formula & space group & case & functional & mean screening shift of Cu 2p3/2 [eV] \\
\hline
SrCu4Sb2 & R-3m & element: Cu & r²SCAN & 0.37 \\
BaSrCu2 & P6_3mc, No. 186 & element: Cu & r²SCAN & 0.16 \\
SrCu2Au3 & P6/mmm & element: Cu & r²SCAN & 0.21 \\